Calculations on ZnNi₂CoSc₄ (R3̄m) with DFT (r2SCAN) yield a states at the Fermi level per eV per atom of its element (Sc 3d) of 0.51, a states at the Fermi level per eV per atom of its element (Co 3d) of 0.32, a states at the Fermi level per eV per atom of its element (Ni 3d) of 0.42 and a states at the Fermi level per eV per atom of its element (Zn 3d) of 0.013.
With r²SCAN+rVV10, we obtain for MgHgTe2 (Pmn21) a gap slope with pressure of 76.5 meV/GPa, a calculated gap slope with log volume of -3.10 eV, a calculated least direct gap slope with log volume of -3.22 eV and a hydrostatic bulk modulus of 40.6 GPa.
Calculations on AlZnCa₂ (Amm2) with DFT (r2SCAN) yield a quadrupole coupling size (Al) of 10.1 MHz and a highest NQR line (Al) of 2.87 MHz.
With r²SCAN+rVV10, we obtain for MgRbAsS₃ (P2₁/m) a nearest neighbours (As–S) of 2.23 Å, a nearest neighbours (Mg–S) of 2.41 Å and a nearest neighbours (Rb–S) of 3.32 Å.